Calculations on Nd-substituted polar orthorhombic HfO2 with Nd on 6.25% of cation sites and 1.56% of the O sites vacant to compensate it ((111) film, 0% biaxial strain, Hf30Nd2O63 SQS cell, single domain, axis 1 = long axis, axis 3 ∥ P (fluorite reference)) with r2SCAN+rVV10 yield a clamped-ion piezoelectric stress constant e33 of 0.58 C/m2, an e33 − e33^(0), with e33^(0) the clamped-ion term of -2.02 C/m2 and a clamped-ion C33 of 439 GPa.
Calculations on Ca-Hf co-doped wurtzite GaN with 8.33% Ca and 8.33% Hf on the cation sites ((0001) film, equibiaxial strain +2%, one SQS realization (Ga40Ca4Hf4N48), single polarization domain) with r2SCAN+rVV10 yield a clamped-ion piezoelectric stress constant e33 of -0.75 C/m2, an e33 − e33^(0), with e33^(0) the clamped-ion term of 2.25 C/m2 and a clamped-ion C33 of 381 GPa.
With r2SCAN+rVV10, we obtain for titanium-doped Hf0.5Zr0.5O2 in the polar Pca2_1 phase, Ti on 9.38% of cation sites (zero stress, single Zr15Hf14Ti3O64 SQS, single domain, axis 1 ∥ long axis, axis 3 ∥ P (fluorite reference)) a clamped-ion piezoelectric stress constant e33 of 0.65 C/m2, an e33 − e33^(0), with e33^(0) the clamped-ion term of -3.07 C/m2 and a clamped-ion C33 of 442 GPa.
Calculations on wurtzite-type AlN with gadolinium substituted on 33.3% of the cation sites ((0001) film, equibiaxial strain +2%, one SQS realization (Al32Gd16N48), single polarization domain) with r2SCAN+rVV10 yield a clamped-ion piezoelectric stress constant e33 of -0.48 C/m2, an e33 − e33^(0), with e33^(0) the clamped-ion term of 2.62 C/m2 and a clamped-ion C33 of 342 GPa.